Computed values

RPBE//r2SCAN+rVV10 run on α-AlF₃ (011̄2) surface with one additional AlF₃ unit on it, reaction Al(C2H5)2* + F* → AlF(C2H5)2(g) at the added Al atom (originally bonded to 5 F), 1.92 nm² slab cell (remark: not checked against measurements; a state may be metastable) finished: energy to desorb the etch product = 1.24 eV